* dolomite-type B$_2$O$_6$SnSr (R$\bar{3}$, no. 148): LDA calculated energy band gap 3.45 eV
* Al$_6$HfO$_{12}$Sr (C2, no. 5), -0.75% (001) biaxial strain: HSE06@PBE calculated energy band gap 5.20 eV
* BCGa (P$\bar{6}$m2, no. 187): GGA-PBE calculated energy band gap 0.00 eV
* ordered K$_{0.6}$Na$_{0.4}$Cl (Immm, no. 71), [010] axis strained by +1%, remaining dimensions unchanged: HSE06@PBE calculated energy band gap 6.37 eV
* B$_4$LiNa$_7$O$_{10}$ (P1, no. 1), -2% (001) biaxial strain: TPSS calculated energy band gap 4.09 eV
* TlCl (Fm-3m): HSE03 calculated energy band gap 3.13 eV; vs lab value: TlCl (cubic, Pm-3m): band gap 3.2 eV
* O$_6$Si$_2$Sn (C222, no. 21), with the lattice vectors of GeSi$_2$O$_6$: revPBE calculated energy band gap 3.28 eV
* O$_4$Sn$_3$Zn (P4mm, no. 99), at 1.5 gigapascals: HSE06@PBE calculated energy band gap 1.20 eV